First-principles data

At the HSE level, H on F's site in rhombohedral YOF (space group R-3m) (with the pure elements as reservoirs) (remark: not checked against measurements) shows a defect formation enthalpy with the Fermi energy at midgap of 5.04 eV, a q minimizing the formation energy E_f(q) at E_F = E_g/2 above the VBM of 0.00 e, a charge-state +2 formation energy (E_F at the VB maximum) of -1.41 eV, a charge-state 0 formation energy (E_F at the VB maximum) of 5.04 eV, a charge-state -1 formation energy (E_F at the VB maximum) of 11.20 eV and a charge-state -2 formation energy (E_F at the VB maximum) of 17.50 eV.

At the transition-state theory on RPBE//r2SCAN+rVV10 level, the reaction GaCH3(g) + H* → GaH(CH3)* (insertion in a surface bond) at a surface P atom on H-covered In0.5Ga0.5P(001)-2×2 (one H on each dimer, 1.28 nm² cell) (remark: not checked against measurements; one random arrangement of the alloy) shows a log10 of the reaction rate per free site in s⁻¹ from the gas at 1 Torr and 400 °C of -1.1, a log10 of the reaction rate per free site in s⁻¹ from the gas at 1 Torr and 550 °C of -0.5 and a log10 of the reaction rate per free site in s⁻¹ from the gas at 1 Torr and 700 °C of 0.0.

At the PBEsol on r2SCAN geometries level, an interstitial La atom in amorphous SiOC with 9% C and no H (mean over cells' lowest sites) (remark: not checked against measurements; the glass is a bond-switching model; a charge between them is left out, as it didn't stay on the guest) shows a (+/3+) CTL above the VBM of 1.57 eV.

According to scalar-relativistic CCSD(T), a pair of neutral Sr and Ru atoms in vacuum (lowest electronic state found, relative to the separate atoms) (remark: not checked against measurements) has an interaction energy at a separation of 1.6 Å of 8.595 eV, an interaction energy at a separation of 1.8 Å of 2.077 eV and an interaction energy at a separation of 2 Å of 0.066 eV.

At the r2SCAN+rVV10 level, rock salt AlN (stress-free) (remark: this method missed its lab check) shows a relative energy with respect to the wurtzite phase of 300.9 meV per formula unit.

According to HSE, an As_Al center in alpha-alumina (charge +1, spin 1/2, about C3 symmetry, nucleus: Al with 6 O at 1.83 to 1.98 Å, 3.53 Å from the atom with the most spin, mean of 3 alike) (remark: this charge is never the stable one; the isotropic part lacks core polarization) has a smallest-magnitude principal component of A(²⁷Al) of 0.34 MHz, an intermediate-magnitude principal component of A(²⁷Al) of 0.59 MHz and an aluminum-27 A-tensor principal value with the largest magnitude of 2.78 MHz.

At the RPBE//rev-vdW-DF2 level, CH₃N(CH₂)CH₃ adsorbed on the (100) facet of RuAl with Al as the terminating layer (remark: the same calculation in rev-vdW-DF2 missed its lab check) shows an energy of formation from CH₄(g), NH₃(g) and H₂(g) of 3.12 eV.

At the binary-encounter-Bethe (BEB) theory on Hartree-Fock orbitals with an ωB97M-V threshold level, gaseous WCl3Br2 (name: dibromotrichlorotungsten) (remark: not checked against measurements; its ionization threshold is unsure; Hartree-Fock's electronic state may differ from DFT's) shows a total ionization cross section at an incident electron energy of 70 eV of 20.2 Å², a total ionization cross section at an incident electron energy of 100 eV of 19.3 Å², a total ionization cross section at an incident electron energy of 200 eV of 15.0 Å², a total ionization cross section at an incident electron energy of 500 eV of 8.61 Å² and a total ionization cross section at an incident electron energy of 1000 eV of 5.17 Å².

According to harmonic transition-state theory on r2SCAN+rVV10//rev-vdW-DF2, the Langmuir–Hinshelwood reaction H₂O* + I* → HI* + OH* on the Si termination of PtSi(011) (axis convention b < a < c) (remark: the same calculation in rev-vdW-DF2 missed its lab check on barriers) has a 200 °C forward rate constant per site at unit coverages, log10(k/s⁻¹) of 8.2, a 300 °C forward rate constant per site at unit coverages, log10(k/s⁻¹) of 8.9, a 400 °C forward rate constant per site at unit coverages, log10(k/s⁻¹) of 9.4 and a base-10 logarithm of the per-site reverse rate constant in s⁻¹ at 300 °C and unit coverages of 11.3.

At the scalar-relativistic ωB97M-V level, a pair of neutral C and Ni atoms in vacuum (lowest electronic state found, relative to the separate atoms) (remark: not checked against measurements) shows an interaction energy at a separation of 0.1 Å of 11828.6 eV, an interaction energy at a separation of 0.125 Å of 8222.5 eV, an interaction energy at a separation of 0.15 Å of 5966.5 eV, an interaction energy at a separation of 0.2 Å of 3390.8 eV, an interaction energy at a separation of 0.25 Å of 2082.2 eV and an interaction energy at a separation of 0.3 Å of 1366.4 eV.

At the scalar-relativistic r2SCAN level, a pair of neutral Ag and Au atoms in vacuum (lowest electronic state found, classical scattering by the repulsive part of the potential, Au striking Ag at rest, by laboratory energy) (remark: not checked against measurements) shows a nuclear stopping cross-section ε_n at an incident energy of 283 eV of 721 eV Å², a nuclear stopping cross-section ε_n at an incident energy of 848 eV of 1420 eV Å², a nuclear stopping cross-section ε_n at an incident energy of 2826 eV of 2730 eV Å² and a nuclear stopping cross-section ε_n at an incident energy of 8478 eV of 4630 eV Å².

According to transition-state theory on r2SCAN+rVV10, the reaction O-[C4H12NSi]* + WF6 → O-WF5* + [C4H12NSi]F at a full inhibitor layer of bis(dimethylamino)dimethylsilane (bound by SiMe2(NMe2)2 + H* → SiC4H12N* + C2H7N; 2.1 per nm²), less one molecule per cell, on amorphous SiO₂ surface bearing 4.1 OH groups per nm² (1.45 nm² cell, gas at 10 Pa) (remark: not checked against measurements; one patch of a glass that a learned potential made; the reference layer relaxed to a lower form; the slab has a lower form; with estimated vibrations) has a log₁₀ of the Arrhenius prefactor for the surface reaction starting from the adsorbed state, in s⁻¹, at 400 °C of 11.2 and a common logarithm of the forward reaction rate coefficient (per second, from the adsorbed state) at 400 °C of -3.3.

According to r2SCAN+rVV10, wurtzite Al0.67Sc0.33N with Ga on 8.33% of the cation sites ((0001) film at +3% biaxial strain, one quasi-random Al28Sc16Ga4N48 cell) (remark: not checked against measurements) has an a-axis lattice constant of 3.364 Å and a c-axis lattice parameter of 4.804 Å.

According to transition-state theory on r2SCAN+rVV10, the reaction [C2H3O2]* + MoCl5 → Cl* + [C2H3O2]MoCl4* at a full inhibitor layer of acetic acid (bound by AcOH → C2H3O2* + ½ H2; 5.6 per nm²) on bare TiN(100) (1.78 nm² cell, gas at 10 Pa) (remark: not checked against measurements; each molecule is taken to wait as the bound ion; from a constrained structure, not a true saddle; its electronic state is in doubt; the adsorbed precursor is ionized, so this holds only at about one per cell; the product can fall back, so it assumes a further step that takes 1 s; with estimated vibrations) has a log10 of the site-normalised net rate (s⁻¹) at 250 °C, parallel reactions not considered of -6.1, a log10 of the site-normalised net rate (s⁻¹) at 400 °C, parallel reactions not considered of -5.2 and a log10 of the site-normalised net rate (s⁻¹) at 550 °C, parallel reactions not considered of -5.7.

According to RPBE//r2SCAN+rVV10, tetrakis(ethylmethylamido)hafnium adsorbed on Ru(0001) surface covered by a quarter monolayer of oxygen on hcp sites in a (2×2) pattern (1.01 nm² cell) (remark: not checked against measurements; crowded by its periodic images) has a molecular ΔE_ads (negative for binding) of 1.42 eV.

At the HISS level, a Si dangling bond (backed by three O) with added H near the interface of SiO2 on Si(001) (model 2) (2.6 Å into the amorphous SiO2 from interface 1) (remark: one site in one model; its depth differs with its charge; a lower structure may be missing; the same calculation in HSE06 missed its lab check) shows a binding energy relative to an isolated H atom with the Fermi level at the Si valence band maximum (positive = bound) of 4.26 eV.

At the HISS level, a V_In center in bixbyite indium oxide (on the In site with 6 O neighbours at a mean 2.19 Å, net spin 2 μB at charge +1 and 1 μB at charge 0) (remark: the same atoms are lower as another defect; such values missed their lab check) shows a vertical PL energy, conduction band electron captured by the defect at q = +1 of 0.91 eV and a vertical photoionisation energy for electron release from charge state 0 of 3.37 eV.

At the r²SCAN level, Na on C's site in C (space group Fd-3m) (in its lowest form at each charge) (remark: the spin is unsure) shows a (0/+) CTL above the VBM of 1.02 eV, a pressure coefficient of the energy separation from the VBM up to the (+1/0) level of -1 meV/GPa and a pressure coefficient of the energy separation from the (+1/0) level up to the CBM of 6 meV/GPa.

According to r2SCAN on HSE06 geometries, a Mg_Si center in 4H-silicon carbide (4H polytype, charge 0, spin 1, on the quasi-cubic site of Si, about Cs symmetry, nucleus: Si with 4 C at 1.86 to 1.90 Å, 1.86 Å from the atom with the most spin) has an atomic spin population (Voronoi partitioning) of 0.001 electrons.

According to r²SCAN, a Zn atom (bonded to 4 O and 1 H; to 5 O without the defect; 1.68 Å from the defect) at an O vacancy holding one H (charge +1; as H on metal; the missing O was bonded to 1 In, 1 Ga and 2 Zn; nearest metals Zn at 1.7 Å, Zn at 1.9 Å, Ga at 2.2 Å, In at 2.5 Å and Zn at 3.1 Å) in amorphous InGaZnO4 of low density (4.75 g/cm³) (remark: such values missed their lab check; a learned potential made the glass) has a ⁶⁷Zn NQCC (C_Q) of 17.1 MHz and a η_Q of 0.63.

According to rev-vdW-DF2//r2SCAN+rVV10, the etch step (*Ge)(*GeH)GeF2 + HF(g) → (*Ge)GeF3 + *GeH2 (HF breaking the Ge-Ge chain bond; once the site has reacted with 1 HF) on H/Ge(110) at a coverage of one H on every top-layer Ge atom (1.36 nm² cell) (remark: r2SCAN+rVV10 missed its lab check on barriers) has an E_act (adsorbed reactants → TS) of 1.48 eV, a barrier height relative to the separated reactants of 1.14 eV and an energy barrier for the reverse reaction of 0.99 eV.

At the ωB97M-V//ωB97X-D3(BJ) level, the gas-phase dissociative ionization e⁻ + Zr(OMe)2 → Zr(OMe) + OCH3⁺ (rearranged) + 2 e⁻ (remark: not checked against measurements; a ground state's spin is unsure; spin-contaminated) shows a thermochemical threshold E_th(0 K) of 12.02 eV.

According to r2SCAN with semicore states, an O atom (bonded to 2 In and 1 Ga at 1.90 to 2.09 Å) in amorphous 1:1:2 indium-gallium-zinc oxide (defect-free, quenched sample 4) (remark: such values missed their lab check; a learned potential made the glass) has a ¹⁷O C_Q of 5.19 MHz.

According to transition-state theory with Eckart tunneling on ωB97M-V//ωB97X-D3(BJ), the gas-phase reaction MoH2Cp2 + Si(O)(OSiH3)2 → MoH(OSiH(OSiH3)2)Cp2 (second reactant: a molecular model of a silanone, which is an Si=O; surface modeled: silica) (remark: not checked against measurements; overstated, as the saddle lies below the reactants) has a log10 of the reaction efficiency k/k_coll at 100 °C in the high-pressure limit of -2.6, a log10 of the reaction efficiency k/k_coll at 200 °C in the high-pressure limit of -3.5, a log10 of the reaction efficiency k/k_coll at 300 °C in the high-pressure limit of -4.0 and a log10 of the reaction efficiency k/k_coll at 400 °C in the high-pressure limit of -4.4.